DFT results

AlH<sub>3</sub>Cl_ads → AlH<sub>3</sub>_ads + Cl_ads on aluminum-terminated NiAl(100) by rev-vdW-DF2 -> Al-Cl separation at the saddle point for the dissociating bond 3.17 Å, modulus of the imaginary harmonic frequency of the transition structure on a rigid slab 65 cm^-1, net Bader charge on the adsorbate in the activated complex -1.85 e, ΔE<sub>ZPE</sub>‡ for the forward reaction -0.03 eV